DFT results

PBEsol on HSE06 geometries gives a pair made of scandium on the hafnium site and the oxygen vacancy in monoclinic hafnium dioxide (charge 0, spin 1/2, on the O site with 3 Hf at a mean 2.08 Å, about C1 symmetry, nucleus: Hf with 6 O at 2.04 to 2.22 Å, 3.43 Å from the atom with the most spin) (remark: hardly checked against measurements for such a metal; the orbital term is left out, and may be large; the isotropic part lacks core polarization) an A_iso(¹⁷⁷Hf) of 88.9 MHz and a ¹⁷⁷Hf dipolar HFC A_dip (A∥ = A_iso + 2A_dip) of 9.90 MHz.